- NaCs2SbF6 in No. 225: DFT (r2SCAN) quadrupole coupling of ¹²¹Sb 0.00 mm/s
- InSb2Se in No. 12: DFT (r2SCAN) quadrupole coupling of ¹²¹Sb 3.61 mm/s